Q: What does r2SCAN give for an O atom (bonded to 1 In, 1 Ga and 1 Zn; 1.81 Å from the defect) at interstitial H (charge +1; as a hydroxyl; nearest metals In at 2.6 Å, In at 2.6 Å, Ga at 2.8 Å, Zn at 3.1 Å and In at 3.1 Å) in low-density a-InGaZnO4 (ρ = 5.53 g/cm³) (remark: such values missed their lab check; a learned potential made the glass; includes a lasting rearrangement of the glass)?
A: The oxygen-17 quadrupolar coupling C_Q is -4.70 MHz and the quadrupolar asymmetry parameter η_Q is 0.46.